Calculated properties

WC gives the (10-10) surface plane of NiAs-type SnPt (#194) (film 14.3 angstroms in thickness) (remark: doubtful: it includes the strain energy of another functional's geometry) a surface formation energy of 1.14 J/m^2.
WC predicts that the (100) surface plane of WNb (#65) (film 8.0 angstroms in thickness) has a surface formation energy of 3.65 J/m^2.
DFT-r2SCAN predicts that the (11-20) surface of PdInSn (P3m1) (8.6 Å film) (remark: doubtful: it includes the strain energy of another functional's geometry) has a surface formation energy of 0.65 J/m^2.
DFT (LDA) predicts that the (100) surface plane of TiAsTe (#71) (film 3.5 angstroms in thickness) (remark: doubtful: it includes the strain energy of another functional's geometry) has a surface formation energy of 0.94 J/m^2.
revPBE gives the (001) surface plane of SiS2 (silicon disulfide) (#205) (film 8.5 angstroms in thickness) (remark: doubtful: the cells may differ in a second way, such as a distortion that only some of them made, so their differences needn't come from the stated change) a surface formation energy of -1.35 J/m^2.
PET-OMat-S (machine-learned potential) predicts that the (11-20) surface plane of NiRuGe4 (#166) (film 4.1 angstroms in thickness) has a surface formation energy of 0.88 J/m^2.
rigid-ion Morse (force field) predicts that the (010) surface plane of TiSc2SiO7 (#8) (film 13.1 angstroms in thickness) has a surface formation energy of 1.51 J/m^2.
DFT-PBEsol gives the (110) surface plane of roquesite (copper indium sulfide) (film 9.7 angstroms in thickness) a surface formation energy of 0.50 J/m^2.
SevenNet-0 (machine-learned potential) gives the (001) surface plane of rock-salt barium selenide (#225) (film 6.7 angstroms in thickness) a surface formation energy of 0.24 J/m^2.
DFT-PBEsol gives the (10-10) surface plane of Re2Hf (#194) (film 13.6 angstroms in thickness) a surface formation energy of 3.08 J/m^2.
r2SCAN+rVV10 predicts that the (010) surface plane of InAl3AsBi3 (#8) (film 4.4 angstroms in thickness) (remark: doubtful: it includes the strain energy of another functional's geometry) has a surface formation energy of 0.45 J/m^2.
PBE+D3(BJ) predicts that the (11-20) surface plane of Al2NP (#160) (film 6.9 angstroms in thickness) (remark: doubtful: it includes the strain energy of another functional's geometry) has a surface formation energy of 0.79 J/m^2.
MACE-MPA-0+D3(BJ) (machine-learned potential) gives the (100) surface of MgSiO3 (C2/m) (5.2 Å film) a surface formation energy of 1.17 J/m^2.
Stillinger-Weber (force field) gives the (11-20) surface of Zn5SSe2Te2 (R3m) (8.3 Å film) a surface formation energy of 0.81 J/m^2.
DFT-PBE gives the (101) surface plane of ordered Pb2Si0.5Ge0.5 (#123) (film 12.4 angstroms in thickness) a surface formation energy of 0.36 J/m^2.
DFT-PBEsol predicts that the (100) surface of matlockite-type SrFBr (P4/nmm) (4.2 Å film) has a surface formation energy of 0.25 J/m^2.
PET-OMat-S (machine-learned potential) gives the (100) surface plane of Al2In2Sr (#44) (film 9.4 angstroms in thickness) a surface formation energy of 0.54 J/m^2.
DFT-PBE predicts that the (100) surface of Ir4Pd (C2/m) (7.9 Å film) has a surface formation energy of 2.46 J/m^2.
DFT-PBEsol predicts that the (100) surface plane of ordered TiSi0.5Ge0.5 (#31) (film 7.3 angstroms in thickness) has a surface formation energy of 1.93 J/m^2.
DFT-PBE gives the (100) surface plane of monoclinic gallium(III) oxide (film 17.9 angstroms in thickness) (remark: doubtful: it includes the strain energy of another functional's geometry) a surface formation energy of 0.41 J/m^2.
PET-MAD-S 1.6+D3(BJ) (machine-learned potential) gives the (110) surface plane of zinc-blende indium phosphide (film 6.2 angstroms in thickness) a surface formation energy of 0.91 J/m^2. Measurements on the (110) surface of InP (F-43m) find a surface energy of 0.86 J/m² ((110) face, fracture surface energy).
DFT (LDA) predicts that the (100) surface plane of MoGeSi (#107) (film 11.4 angstroms in thickness) has a surface formation energy of 2.72 J/m^2.
DFT-r2SCAN gives the (100) surface plane of Pd4S (tetrapalladium sulfide) (#114) (film 7.7 angstroms in thickness) a surface formation energy of 1.36 J/m^2.
DFT-PBE gives the (001) surface of RhO2 (P42/mnm) (7.7 Å film) a surface formation energy of 2.04 J/m^2.
PBE+D3 predicts that the (010) surface plane of Ge2N2O (#36) (film 8.7 angstroms in thickness) (remark: doubtful: it includes the strain energy of another functional's geometry) has a surface formation energy of 1.58 J/m^2.
SevenNet-l3i5 (machine-learned potential) gives the (010) surface of Au2O3 (Fdd2) (9.7 Å film) a surface formation energy of 0.86 J/m^2.
r2SCAN+D4 predicts that the (100) surface plane of Al2BN3 (#36) (film 4.5 angstroms in thickness) has a surface formation energy of 3.18 J/m^2.
DFT (LDA) gives the (100) surface plane of CrGeTe2 (#58) (film 6.8 angstroms in thickness) (remark: doubtful: it includes the strain energy of another functional's geometry) a surface formation energy of 0.59 J/m^2.
DFT-PBE predicts that the (11-20) surface plane of NbTiN2 (#156) (film 9.6 angstroms in thickness) has a surface formation energy of 1.25 J/m^2.
DFT (LDA) predicts that the (0001) surface plane of Zn3Li (#194) (film 8.7 angstroms in thickness) (remark: doubtful: it includes the strain energy of another functional's geometry) has a surface formation energy of 1.08 J/m^2.
DFT (LDA) predicts that the (110) surface plane of D03 W3Ta (film 6.7 angstroms in thickness) has a surface formation energy of 3.65 J/m^2.
PET-OMAD-S (machine-learned potential) gives the (010) surface plane of PdPtSi2 (#26) (film 18.3 angstroms in thickness) a surface formation energy of 2.12 J/m^2.